Simulation summary

(110)-oriented VPd₂Au₂ surface (I4/mmm, #139), 7.8 Å film | DFT-HSE06 | density of states within about 0.2 eV of the Fermi level 0.441 states/eV per atom
(010)-oriented TiRu₆Al₅ surface (Cmmm, #65), 12.7 Å film | DFT-r2SCAN | density of states within about 0.2 eV of the Fermi level 0.815 states/eV per atom
Hf₃ZrS₂Se₆ (P3m1, #156), P-for-S substitution (P(S)) (site 1 of 2), 1 in 8 | HSE06+D3(BJ) | computed gap between filled and empty levels 0.000 eV
Fe₈Sn (I4/mmm, #139) | HISS | net moment 2.47 μB/atom
CaAg₂SnS₄ (I-42m, #121), neutral Ag monovacancy (V(Ag)), 32-atom cell, from the pure elements | DFT-HSE06 (remark: doubtful: it includes the strain energy of another functional's geometry) | defect formation energy 1.97 eV
Sc₆As₂P₃S (P-1, #2) | N12 | density of states within about 0.4 eV of the Fermi level 0.228 states/eV per atom
(100)-oriented PtIn₅ surface (I4/mcm, #140), 10.5 Å film | r²SCAN+SOC | work function 4.11 eV
Sr₅Bi₃ (P6₃/mcm, #193), La-for-Sr substitution (La(Sr)) (14-fold site), 1 in 20 | DFT-PBEsol | density of states within about 0.4 eV of the Fermi level 0.403 states/eV per atom
(0001)-oriented La₂Se₃ surface (R-3c, #167), 13.0 Å film | DFT-HSE06 | electron affinity 4.34 eV
PbCdSn₂Te₄ (P2/m, #10), neutral Te-on-Pb antisite (Te(Pb)), 32-atom cell, from the pure elements | DFT-PBEsol | defect formation energy 1.09 eV
(110)-oriented Ta₅Ru surface (P4/mmm, #123), 4.5 Å film | HSEsol+SOC | density of states within about 0.2 eV of the Fermi level 0.851 states/eV per atom
PtAu4Ag4 (I4/mmm), (001) surface, 6.2 Å film | DFT-r2SCAN | surface energy 1.14 J/m2
Ba₂TiMnSe₆ (P-3m1, #164) | PET-OMat-S (machine-learned potential) | elastic constant C11 65.14 GPa | elastic constant C12 31.05 GPa | elastic constant C13 17.44 GPa | elastic constant C33 64.13 GPa | elastic constant C44 -1.51 GPa
CsNaSe (P4/nmm, #129), neutral Na monovacancy (V(Na)), 24-atom cell | DFT-HSE06 | computed widest gap near the Fermi level 2.792 eV | computed gap between filled and empty levels 0.000 eV | net spin moment of the cell 1 μB | largest spin moment on one atom 0.139 μB
bcc Cr, neutral interstitial Cr (Crᵢ), 32-atom cell | r²SCAN-L | density of states within about 0.4 eV of the Fermi level 0.820 states/eV per atom
(11-20)-oriented CsScCdBr₆ surface (P312, #149), 10.5 Å film | DFT-r2SCAN | ionization energy 7.09 eV
(100)-oriented GaMoO₄F surface (P4/nmm, #129), 13.6 Å film | DFT-r2SCAN | mean distance to the nearest neighbour 1.807 Å | distance between the film's outermost nuclei 13.09 Å | shortest distance between two atoms 1.683 Å
Pt₃In₈Ga (Pm-3m, #221), Al-for-Pt substitution (Al(Pt)), 1 in 6 | r²SCAN+rVV10 | density of states within about 0.4 eV of the Fermi level 0.306 states/eV per atom
CrGaAl₂ (I4/mmm, #139), neutral Cr-on-Ga antisite (Cr(Ga)), 32-atom cell, from the pure elements | optB88-vdW (remark: doubtful: it includes the strain energy of another functional's geometry) | defect formation energy 0.81 eV
LaRhSi2 (Cmcm), (001) surface, 4.2 Å film | DFT-HSE06 | computed band gap 0.00 eV; vs observed: bulk LaRhSi2 (oC16 (CeNiSi2 type), Cmcm): band gap = 0 eV (a metal, no gap)
ordered Mg₃In₀.₇₅Ga₀.₂₅ (P4/mmm, #123), Zn-for-Mg substitution (Zn(Mg)) (site 4 of 5), 1 in 48 | MS-B86bl | density of states within about 0.4 eV of the Fermi level 0.372 states/eV per atom
In₂GaP₂As (Cm, #8), neutral P monovacancy (V(P)) (site 1 of 4), 36-atom cell | DFT-r2SCAN (remark: doubtful) | net spin moment of the cell 0.500 μB | largest spin moment on one atom 0.074 μB
(111)-oriented K₂NiF₆ surface (Fm-3m, #225), 14.0 Å film | DFT-HSE06 | ionization energy 9.71 eV
LaIrSn (P31m, #157) | DFT-PBEsol | density of states within about 0.4 eV of the Fermi level 0.577 states/eV per atom
TiRhCo₂ (P4/mmm, #123), Au-for-Rh substitution (Au(Rh)), 1 in 8 | DFT-HSE06 (remark: doubtful: it includes the strain energy of another functional's geometry) | substitution energy 0.68 eV
TaSn₄S₆Se₄ (P3m1, #156), Bi-for-Sn substitution (Bi(Sn)) (site 2 of 4), 1 in 12 | r²SCAN-L (remark: doubtful: it includes the strain energy of another functional's geometry) | substitution energy 1.20 eV
(10-10)-oriented ZrNi₂Sn surface (P6₃/mmc, #194), 7.3 Å film | HSEsol | work function 3.84 eV
BaSr4Ta4O15 (P3m1) | DFT-r2SCAN | volume 13.7 Å³/atom
HfZrTi₂N₄ (P4mm, #99) | DFT-r2SCAN | lattice constant a 3.131 Å | lattice constant c 8.820 Å | density 8.094 g/cm³ | mean distance to the nearest neighbour 2.115 Å | shortest distance between two atoms 2.029 Å
(010)-oriented YAlN₂ surface (Pna2₁, #33), 7.0 Å film | r²SCAN+D3(BJ)-ATM | ionization energy 4.07 eV
Ta₄MoSi₃C₈ (P3m1, #156), B-for-C substitution (B(C)) (site 4 of 8), 1 in 24 | DFT-r2SCAN | substitution energy 0.31 eV
α-FeMoO₄ (C2/m, #12), Al-for-Fe substitution (Al(Fe)) (site 1 of 2), 1 in 4 | DFT-PBEsol | substitution energy -3.98 eV